Calculated properties

Calculations on tricarbonyl(1,3-cyclohexadiene)ruthenium adsorbed on a full inhibitor layer of aniline (bound by aniline → C6H6N* + ½ H2; 5.4 per nm²) on clean (111) facet of Cu (1.48 nm² surface unit cell, gas-phase pressure of 10 Pa) with transition-state theory on optB88-vdW//r2SCAN+rVV10 (remark: not checked against measurements; with estimated vibrations) yield a log10 of the equilibrium fractional coverage by the intact molecule, ignoring reactions (250 °C) of -9.4.